First-principles data

Compound	Symmetry	Case	Functional	Remark	Result	measured
Sc2Hf5ZrN8	I4/mmm	at 4 GPa	r2SCAN	-	N(E) within ~0.4 eV of EF 0.273 states/eV per atom	-
scandium cobalt antimonide Sc5Co4Sb	#123	spin-restricted	PBEsol+SOC	-	N(E) within ~0.4 eV of EF 0.587 states/eV per atom; energy relative to the ferromagnetically initialized state 2.93 meV per Co atom	-
hafnium zirconium titanium silicide HfZrTi2Si8	#6	-0.8% (100) biaxial strain	r2SCAN	-	N(E) within ~0.4 eV of EF 0.264 states/eV per atom; energy relative to the unstrained structure 1.748 meV per atom; mean biaxial stress (tension positive) -2.155 GPa	-
intermetallic YMn2Co2	#139	+1% (110) biaxial strain	PBEsol	doubtful	N(E) within ~0.4 eV of EF 0.944 states/eV per atom; maximum local spin moment 2.592 μ_B; energy relative to the unstrained structure 1.962 meV per atom; mean biaxial stress (tension positive) 2.284 GPa	-
manganese boride Mn2B	#70	-	AM05	-	N(E) within ~0.4 eV of EF 0.971 states/eV per atom	-
intermetallic NpSn3	#123	+1.5% equibiaxial strain in (100), other strain components zero	LDA	-	N(E) within ~0.4 eV of EF 1.859 states/eV per atom; maximum local spin moment 3.657 μ_B	unstrained NpSn3 (Pm-3m): ordered moment 0.28 μB (for Np)
hafnium zirconium titanium telluride HfZr2TiTe8	#10	at 2 GPa	rVV10	-	N(E) within ~0.4 eV of EF 0.406 states/eV per atom	-
intermetallic Sc4AgZn2Al	#12	atomic ordering with C2/m symmetry	BEEF-vdW	-	N(E) within ~0.4 eV of EF 0.848 states/eV per atom	-
intermetallic Pt2Ni3TiAl6	#38	ε_[100] = +2.25%, uniaxial	PBEsol	doubtful: the average over energy may be far from the value at the Fermi level itself, and can even change the other way	N(E) within ~0.4 eV of EF 0.473 states/eV per atom	-
NbTa2Ge3C6	#156	-	SCAN	-	N(E) within ~0.4 eV of EF 0.300 states/eV per atom	-
LuBaP2O8	#164	at 8 GPa	HSE12s+SOC	-	N(E) within ~0.4 eV of EF 0.587 states/eV per atom	-
Cu2As2SeS	#7	at the lattice parameters of Au2As2SeS	rev-vdW-DF2	-	N(E) within ~0.4 eV of EF 0.280 states/eV per atom	-
Ti2ZrTaW4Si4	Amm2	on the lattice of Hf2ZrTaW4Si4	r2SCAN	-	N(E) within ~0.4 eV of EF 0.689 states/eV per atom; Voigt–Reuss–Hill shear modulus 106.0 GPa; E_VRH 267.3 GPa; Poisson's ratio νH in the Hill approximation 0.261; aggregate compressional wave velocity VP 5.561 km/s; isotropic aggregate VS 3.164 km/s	-
MoZrSe2Te2	#164	-	r2SCAN+rVV10	-	N(E) within ~0.4 eV of EF 0.510 states/eV per atom	-
AsSe	#36	at 4.5 GPa	LDA	-	N(E) within ~0.4 eV of EF 0.357 states/eV per atom	-
BaMg6Ag4	P-6m2	-	r2SCAN	-	N(E) within ~0.4 eV of EF 0.516 states/eV per atom	-
RhIn2	Fm-3m	-	BEEF-vdW	-	N(E) within ~0.4 eV of EF 0.530 states/eV per atom	-
VMo3S7Se	Cm	-2% uniaxial strain along [001]	optB88-vdW	-	N(E) within ~0.4 eV of EF 0.320 states/eV per atom	-
V5B6	Cmmm	-	r2SCAN	-	N(E) within ~0.4 eV of EF 0.354 states/eV per atom	-
vanadium telluride VTe5	#63	-	BEEF-vdW	-	N(E) within ~0.4 eV of EF 0.357 states/eV per atom; spin polarization near the Fermi level 44.30 %; maximum local spin moment 1.275 μ_B	-
intermetallic Ti2Co4AlCu	#123	at 10 GPa	PBEsol	-	N(E) within ~0.4 eV of EF 0.412 states/eV per atom	-
intermetallic TaV3Pd4	#42	-	SG4	-	N(E) within ~0.4 eV of EF 0.927 states/eV per atom	-
intermetallic InBi	#11	-	LDA	-	N(E) within ~0.4 eV of EF 0.506 states/eV per atom	-
intermetallic TaFe	#221	noncollinear tetrahedral spin configuration	WC	-	N(E) within ~0.4 eV of EF 0.982 states/eV per atom; maximum local spin moment 1.128 μ_B	-